gaseous Si(NH2)3(CH2CH3) | ωB97X-D3(BJ) | dipole moment: 0.83 D
gaseous VOCl2 | ωB97X-D3(BJ) | dipole moment: 0.05 D
gaseous Ta(SiH3)Br4 | ωB97X-D3(BJ) | dipole moment: 0.57 D
isolated system of one neutral lithium atom and one neutral beryllium atom, lowest electronic state found, positive when Be carries the partial positive charge | scalar-relativistic r2SCAN | dipole moment (2 Å apart): -3.20 D | dipole moment (2.2 Å apart): -3.23 D
gaseous Al(C7H18N2)H3 (C7H18N2 has SMILES CN(C)CCCN(C)C), from the crystal with space group Pbca, 8 formula units per primitive cell | rev-vdW-DF2 | dipole moment: 5.02 D
gaseous RhCl(CO) | ωB97X-D3(BJ) | dipole moment: 4.34 D
gaseous CBr2I2, name: dibromodiiodomethane | ωB97M-V without VV10//ωB97X-D3(BJ) | dipole moment: 0.37 D
gaseous Al(C9H19N)(C3HF6O)3 (C9H19N has SMILES CC1(C)CCCC(C)(C)N1, C3HF6O has SMILES [O-]C(C(F)(F)F)C(F)(F)F), from the crystal with space group P21/c, 4 formula units per primitive cell, hypothetical packing copied from the In analogue | rev-vdW-DF2 | dipole moment: 8.32 D | mean Al-O bond length: 1.742 Å | mean Al-N bond length: 2.014 Å
gaseous NiHF, name: fluorohydridonickel | ωB97M-V without VV10//ωB97X-D3(BJ) | dipole moment: 2.28 D
gaseous NbCl4(NH2) | PBE0-D3(BJ) | dipole moment: 2.27 D | HOMO energy: -8.74 eV | theoretical HOMO-LUMO gap: 4.80 eV | zero-point energy: 82.5 kJ/mol | standard entropy at 298 K: 402 J/(mol K) | harmonic wavenumber of the strongest infrared band: 389 cm-1
gaseous RhOCl, name: chlorooxorhodium | ωB97M-V without VV10//ωB97X-D3(BJ) | dipole moment: 2.52 D
gaseous MoOBr, name: bromooxomolybdenum | ωB97M-V without VV10//ωB97X-D3(BJ) | dipole moment: 1.65 D